orthorhombic Zr₂IrPt (Pmc2₁)
functional: r2SCAN meta-GGA
field gradient Vzz (Ir): 17.2 ×10²¹ V/m²
field gradient's asymmetry (Ir): 0.02
quadrupole coupling size (Ir): 339 MHz
highest NQR line (Ir): 170 MHz
field gradient Vzz (Pt): 23.9 ×10²¹ V/m²
field gradient's asymmetry (Pt): 0.13

amorphous Ti0.9Al0.1O1.95 on Ge
functional: r2SCAN meta-GGA
remark: a learned potential made the glass; this method failed its lab check
insulator density: 3.153 g/cm³
insulator's optical permittivity: 4.280

Bi2GeTe4 (R-3m), neutral Bi vacancy, Bi-rich
functional: r2SCAN+rVV10
remark: ends as Ge on Bi's site, 4.5 Å from a vacancy of Ge
defect formation energy: 1.4 eV

monoclinic KSbP₂Se₆ (P2₁)
functional: r2SCAN+rVV10 and r2SCAN
hole polaron mass: 3.2 m_e

tetragonal Ba₄IrAu (I4/mcm), Ir-193 Moessbauer spectrometry
functional: r2SCAN meta-GGA
quadrupole splitting (Ir): -2.47 mm/s
field gradient Vzz (Ir): -14.8 ×10²¹ V/m²
field gradient's asymmetry (Ir): 0.73

tetragonal YFeRhGe₂ (I-4m2)
functional: r2SCAN meta-GGA
Curie Weiss temperature: -285 K

tetragonal GdOsRhSi₂ (I-4m2)
functional: r2SCAN meta-GGA
quadrupole coupling size (Os): 103 MHz
highest NQR line (Os): 51.6 MHz

TiAl(101) on Si3N4(10−10) (α-silicon nitride structure)
functional: r2SCAN+rVV10
remark: this method failed its lab check
work of separation: 2.36 J/m²
work of adhesion (at most twice the metal's surface energy): 2.36 J/m²
contact angle: 81 degrees

Y₃Ge₅ on F-terminated diamond (100)
functional: r2SCAN with HSE06 band edges
remark: this method failed its lab check
electron barrier: 0.40 eV
hole barrier: 4.89 eV

tetragonal La₂Zn₄Ga₃Si (P-4m2)
functional: r2SCAN meta-GGA
bulk over shear modulus: 2.39

NaZn(CO3)(OH) (Pc), at 300 K
functional: r2SCAN meta-GGA
four phonon percent of heat carrying phonons scattering: 12
tunnelling percent of conductivity: 18

Ba8AgAu2P (P2/m)
functional: r2SCAN meta-GGA
field gradient's asymmetry (P): 0.01

orthorhombic Sb₃Te (Cmcm)
functional: r2SCAN+rVV10
width of hyperbolic range: 0.00 eV

orthorhombic La₅PdTe₂ (Pbam)
functional: r2SCAN+rVV10
field gradient Vzz (Pd): 5.86 ×10²¹ V/m²
field gradient's asymmetry (Pd): 0.69
quadrupole coupling size (Pd): 93.5 MHz
highest NQR line (Pd): 26.0 MHz
field gradient Vzz (Te): 2.71 ×10²¹ V/m²
field gradient's asymmetry (Te): 0.91

monoclinic Ca₂LaNbO₆ (Pc), Cr replacing Nb (Cr_Nb), at the defect's most favorable μ limit
functional: r2SCAN with HSE06 band edges
formation energy with Fermi level in mid gap: 0.68 eV

trigonal Mn₂ScO₆ (P-31m)
functional: r2SCAN+U
elastic constant (C44): 51.3 GPa
elastic constant (C15): 1.5 GPa

orthorhombic Cu₂SnSe₂S (Cmc2₁)
functional: r2SCAN meta-GGA
rms displacement at 298 K (Se, a): 0.100 Å
rms displacement at 298 K (Se, b): 0.107 Å
rms displacement at 298 K (Se, c): 0.104 Å
rms displacement at 298 K (S, a): 0.105 Å
rms displacement at 298 K (S, b): 0.102 Å
rms displacement at 298 K (S, c): 0.100 Å

tetragonal RhPt₆Au (P4/mmm)
functional: r2SCAN + spin-orbit coupling
magnetic anisotropy constant: 4.18 MJ/m³
magnetic anisotropy energy: 3.2 meV per magnetic atom
magnetic anisotropy field: 33 T

HgZn3O4 (Pmn21), holes
functional: HSE06 + spin-orbit coupling
Seebeck coefficient at 900 K (doping 1e+18 per cm³): 759 μV/K
Seebeck coefficient at 900 K (doping 1e+19 per cm³): 576 μV/K
Seebeck coefficient at 900 K (doping 1e+20 per cm³): 380 μV/K
Seebeck coefficient at 900 K (doping 1e+21 per cm³): 197 μV/K

monoclinic YVO₃ (P2₁/c)
functional: r2SCAN+U
elastic constant (C11): 333 GPa
elastic constant (C12): 116 GPa
elastic constant (C13): 137 GPa
elastic constant (C22): 297 GPa
elastic constant (C23): 163 GPa
elastic constant (C33): 339 GPa

rhombohedral Ba₈PtS₃I₄ (R-3m)
functional: r2SCAN+rVV10
states at Fermi level with spin-orbit coupling: 0.46 per eV per atom

trigonal Ag₂GaAlO₄ (P-3m1)
functional: r2SCAN meta-GGA
thermal expansion at 300 K (a): 9.8 ppm/K
thermal expansion at 300 K (b): 9.8 ppm/K
thermal expansion at 300 K (c): 4.7 ppm/K

rhombohedral Ti₂Te₃ (R-3)
functional: r2SCAN + spin-orbit coupling
magnetic anisotropy constant: -0.061 MJ/m³
magnetic anisotropy energy: -0.032 meV per magnetic atom

HT-TbTiGe
functional: DFT (PBEsol)
resistivity at 300 K (a): 72 μΩ cm
resistivity at 300 K (c): 83 μΩ cm

fergusonite LuTaO₄ (C2/c), holes in the valence band
functional: HSE06 + spin-orbit coupling
Seebeck coefficient at 600 K (doping 1e+18 per cm³): 726 μV/K
Seebeck coefficient at 600 K (doping 1e+19 per cm³): 527 μV/K
Seebeck coefficient at 600 K (doping 1e+20 per cm³): 332 μV/K
Seebeck coefficient at 600 K (doping 1e+21 per cm³): 156 μV/K

tetragonal Co₂Pt₃Cu (P4/mmm)
functional: r2SCAN + spin-orbit coupling
orbital moments (spins along c, Co): 0.097 μB
orbital moments (spins along c, Cu): -0.004 μB
orbital moments (spins along a, Co): 0.065 μB
orbital moments (spins along a, Cu): -0.014 μB

monoclinic VMoO₅ (Cm)
functional: r2SCAN+U+rVV10 shifted to the HSE06 gap
direct absorption at 589 nm: 12 per μm
efficiency of an ideal solar cell 0.5 μm thick by direct absorption: 26.4 %

hexagonal MgFeAl₉ (P6₃/mmc)
functional: r2SCAN + spin-orbit coupling
orbital moments (spins along c, Fe): 0.026 μB
orbital moments (spins along a, Fe): 0.022 μB

monoclinic BaAg₂GeSe₂S₂ (C2)
functional: r2SCAN+rVV10
rms displacement at 298 K (Ge, a): 0.102 Å
rms displacement at 298 K (Ge, b): 0.101 Å
rms displacement at 298 K (Ge, c): 0.095 Å
rms displacement at 298 K (Se, a): 0.117 Å
rms displacement at 298 K (Se, b): 0.113 Å
rms displacement at 298 K (Se, c): 0.108 Å

rhombohedral Li₇NbO₆ (R3)
functional: r2SCAN meta-GGA
rms displacement along one axis at 0 K (Li): 0.081 Å
rms displacement along one axis at 0 K (Nb): 0.033 Å
rms displacement along one axis at 0 K (O): 0.056 Å

cubic Co₄B₆O₁₃ (I-43m), evaluated at temperature T = 600 K
functional: r2SCAN+U
lattice thermal conductivity: 16 W/(m K)
lattice thermal conductivity in 100 nm grains: 8.4 W/(m K)
lattice thermal diffusivity: 4.3 mm²/s
four phonon percent of heat carrying phonons scattering: 7
tunnelling percent of conductivity: 6

PbI₂/GeBi₂Te₄ vdW heterojunction
functional: r2SCAN+rVV10 with HSE06 band edges
electron barrier from the lower sheet into the upper: 0.436 eV